First-principles data

Formula	Case	Functional	Remark	Maximum energy along the proposed reaction path, relative to the adsorbed reactant [eV]
O2* → 2 O* on hfac-precovered Ru(0001) (1.3 hfac nm⁻²)	1.59 nm² cell, hfac: hexafluoroacetylacetonate	rev-vdW-DF2	this method missed its lab check on clean surfaces' barriers; an adsorbed state may be short-lived; it may split as it lands; no saddle was found on the path	0.00